Within PBEsol, the (010) face of orthorhombic NiMg3C4 [Immm] (slab thickness = 4.3 Å) is found to have a nearest-neighbor distance averaged over all atoms of 1.699 angstrom, a slab thickness between the outermost nuclei of 3.168 angstrom and a shortest interatomic distance of 1.280 angstrom.
A (11-20) slab of BiSb (thickness ~9 Å, As replacing the outermost Sb atoms) was studied in PBE, where its nearest-neighbor distance averaged over all atoms equals 2.839 angstrom, its thickness t measured between outermost atomic centres equals 6.498 angstrom and its separation between a replacement atom and the closest atom in the rest of the thin film equals 2.743 angstrom.
Within PBEsol, the (0001) face of hexagonal NbSi2 (slab thickness = 8.8 Å) is found to have a nearest-neighbor distance averaged over all atoms of 2.563 angstrom, a slab thickness between the outermost nuclei of 6.600 angstrom and a shortest interatomic distance of 2.540 angstrom.
The (10-10) surface of Ti2CO [R-3m] (3.5 Å film) was studied in PBEsol, where its nearest-neighbor distance averaged over all atoms equals 1.973 angstrom, its slab thickness between the outermost nuclei equals 4.179 angstrom and its shortest interatomic distance equals 1.878 angstrom.
Within PBE, the (11-20) face of trigonal SrGe2 [P-3m1] (slab thickness = 12.5 Å) is found to have a nearest-neighbor distance averaged over all atoms of 2.786 angstrom, a slab thickness between the outermost nuclei of 10.81 angstrom and a shortest interatomic distance of 2.510 angstrom.
The (100) surface of Hf4N3 [I4/mmm] (4.5 Å film) was studied in PBE, where its nearest-neighbor distance averaged over all atoms equals 2.231 angstrom, its slab thickness between the outermost nuclei equals 2.519 angstrom and its shortest interatomic distance equals 2.185 angstrom.
A nanosheet of monoclinic AgP2VSe6 [C2] (layer count 1) was studied in r2SCAN+D3(BJ), where its nearest-neighbor distance averaged over all atoms equals 2.296 angstrom, its thickness t measured between outermost atomic centres equals 3.474 angstrom, its a-axis length equals 6.313 angstrom and its unit cell dimension b equals 11.05 angstrom.
Within PBEsol, the (100) face of D022 Ni3V (slab thickness = 3.5 Å) is found to have a nearest-neighbor distance averaged over all atoms of 2.337 angstrom, a slab thickness between the outermost nuclei of 1.789 angstrom and a shortest interatomic distance of 2.310 angstrom.
Within PBEsol, the (100) face of rutile IrO2 (slab thickness = 9.0 Å) is found to have a nearest-neighbor distance averaged over all atoms of 1.946 angstrom, a slab thickness between the outermost nuclei of 8.675 angstrom and a shortest interatomic distance of 1.934 angstrom.
The (100) face of tetragonal SnSiO4 [P-421m] (slab thickness = 4.5 Å) was studied in PBE, where its nearest-neighbor distance averaged over all atoms equals 1.702 angstrom, its slab thickness between the outermost nuclei equals 4.064 angstrom and its shortest interatomic distance equals 1.641 angstrom.
The (110) face of tetragonal NiCoMn2 [P4/mmm] (slab thickness = 6.1 Å) was studied in PBEsol, where its nearest-neighbor distance averaged over all atoms equals 2.397 angstrom, its slab thickness between the outermost nuclei equals 4.084 angstrom and its shortest interatomic distance equals 2.318 angstrom.
Within PBE+D3(BJ), a nanosheet of monoclinic SnTiSe4 [P2/m] (2L) is found to have a nearest-neighbor distance averaged over all atoms of 2.591 angstrom, a thickness t measured between outermost atomic centres of 9.200 angstrom and an average spacing between adjacent layers of 6.012 angstrom.
Within PBE+D3(BJ), a sheet of Ta3S5Te [Cm] (1 layer) is found to have a nearest-neighbor distance averaged over all atoms of 2.471 angstrom, a thickness t measured between outermost atomic centres of 3.514 angstrom, an a-axis length of 3.337 angstrom and a unit cell dimension b of 18.02 angstrom.
Within PBE, the (100) face of tetragonal Ni2SrGe2 [I4/mmm] (slab thickness = 8.4 Å) is found to have a nearest-neighbor distance averaged over all atoms of 2.489 angstrom, a slab thickness between the outermost nuclei of 6.657 angstrom and a shortest interatomic distance of 2.306 angstrom.
The (11-20) surface of CoAg [R-3m] (6.8 Å film) was studied in PBE, where its nearest-neighbor distance averaged over all atoms equals 2.505 angstrom, its slab thickness between the outermost nuclei equals 5.740 angstrom and its shortest interatomic distance equals 2.266 angstrom.
A nanosheet of tetragonal Ge2CO2 [I-4m2] (2L) was studied in PBE+D3(BJ), where its nearest-neighbor distance averaged over all atoms equals 1.847 angstrom, its thickness t measured between outermost atomic centres equals 10.46 angstrom and its average spacing between adjacent layers equals 6.266 angstrom.